KLiIrBr₆ in P3̄1c, trigonal by r2SCAN+rVV10 -> magnetic moment 0.11 μB/atom